{"compound": "gas-phase reaction Co(Me-amd)2 → Co(Me-amd)(CH3) + CH3NCNCH3", "system": "Me-amd: N,N'-dimethylacetamidinate", "method": "r2SCAN+rVV10//PBE0-D3(BJ)", "remark": "not checked against measurements; a ground state's spin is unsure", "reaction enthalpy at 298 K [kJ/mol]": 230.2}
{"compound": "gas-phase reaction Bi(NiPr2)3 → BiH(NiPr2)2 + iPrN=CMe2", "method": "ωB97M-V//PBE0-D3(BJ)", "remark": "not checked against measurements", "reaction enthalpy at 298 K [kJ/mol]": 52.7, "reaction Gibbs energy, ΔrG, at T = 298 K and p = 1 bar [kJ/mol]": -15, "reaction Gibbs energy, ΔrG, at T = 500 K and p = 1 bar [kJ/mol]": -62, "reaction Gibbs energy, ΔrG, at T = 700 K and p = 1 bar [kJ/mol]": -108}
{"compound": "gas-phase reaction AlBr → Al + Br", "method": "r2SCAN+rVV10//PBE0-D3(BJ)", "remark": "not checked against measurements", "reaction enthalpy at 298 K [kJ/mol]": 436.2}
{"compound": "the gas-phase reaction TiCl3(OtBu) → TiCl3(OH) + Me2C=CH2", "method": "ωB97M-V//PBE0-D3(BJ)", "remark": "not checked against measurements", "reaction enthalpy at 298 K [kJ/mol]": 92.3, "reaction Gibbs energy, ΔrG, at T = 298 K and p = 1 bar [kJ/mol]": 37, "reaction Gibbs energy, ΔrG, at T = 500 K and p = 1 bar [kJ/mol]": -3, "reaction Gibbs energy, ΔrG, at T = 700 K and p = 1 bar [kJ/mol]": -43}